First-principles data

CaB6O10 [P2_1/c], T = 300 K by r2SCAN => lattice thermal conductivity (a) 1.5 W/(m K), lattice thermal conductivity (b) 2.8 W/(m K), lattice thermal conductivity (c) 1.8 W/(m K)